Calculated properties

Q: What does DFT-HSE06 give for Ba3Cu2ScInO5Te2 (Cmmm)?
A: The calculated bandgap energy is 1.95 eV.

Q: What does DFT-r2SCAN give for Zn2PI (I-42d)?
A: The shear modulus is 21 GPa and the E is 54 GPa.

Task: estimate the DFT-r2SCAN result for strontium orthoborate (Sr3(BO3)2) (#167).
Answer: mean specific surface energy of the Wulff polyhedron 0.84 J/m², percentage of total facet area from the dominant form in the equilibrium morphology 31 %, flatness of the minimum-surface-energy crystal shape 1.67, elongation of the crystal's equilibrium form 1, sphericity Ψ of the equilibrium particle shape 0.90 and formation energy ΔEf for a 5 nm crystallite -3.003 eV atom⁻¹

Q: What does DFT-r2SCAN give for the (111) facet of tantalum ruthenium tin telluride (Ta2Ru2SnTe) (#122) (remark: may be polar)?
A: The surface formation energy is 2.08 J/m².

Q: What does DFT-r2SCAN give for tantalum iridium silicide (TaIr4Si) (#11)?
A: The shear modulus is 152 GPa and the E is 393 GPa.

Q: What does rev-vdW-DF2 give for Lu2TeS2 (#166)?
A: The volume per atom is 26.9 A^3/atom.

Task: estimate the r²SCAN+rVV10 result for Ba6Sr3In2As6Te3 (Aem2).
Answer: net magnetization 0.00 Bohr magnetons per atom

Task: estimate the r²SCAN, of the electrons alone, at long wavelengths result for double perovskite strontium yttrium tantalate.
Answer: optical birefringence 0.010 and real part of the refractive index 2.009